The (11-20) surface of NiO3Pt (R-3) (7.7-Å-thick slab) was studied in r2SCAN+rVV10 (remark: not the ground state), where its maximum site-projected spin moment equals 1.583 Bohr magnetons. FeO6Pd2 (P-31m) was studied in r2SCAN, where its maximum site-projected spin moment equals 3.462 Bohr magnetons.